Computed values

With DFT-r2SCAN, we obtain for rhombohedral germanium dibromide (R-3m, No. 166) a magnetization M of 0.0 μB/atom.

With DFT-r2SCAN, we obtain for rhombohedral barium neodymium fluoride (Ba₅Nd₃F₁₉) (R3m, No. 160) (remark: 4f levels left out) a calculated energy band gap of 7.6 eV.